Calculated properties

formula	system	functional	remark	calculated mean energy of the third-lowest majority-spin Mn d level in the gap (above the valence band edge) [eV]	calculated bottom of the third-lowest majority-spin Mn d level in the gap (above the valence band edge) [eV]	calculated top of the third-lowest majority-spin Mn d level in the gap (above the valence band edge) [eV]	filling of the third-lowest majority-spin Mn d level in the gap [%]	share on Mn of the third-lowest majority-spin Mn d level in the gap [%]
P63mc phase of GaN incorporating 1.2×10²¹ Mn atoms per cm³ in place of 2.78% of its Ga atoms	periodic array of neutral dopants, at the undoped r2SCAN lattice, site symmetry 3m, no spin-orbit coupling	HSE06 on r2SCAN geometries	not checked against measurements	1.44	1.39	1.52	20	45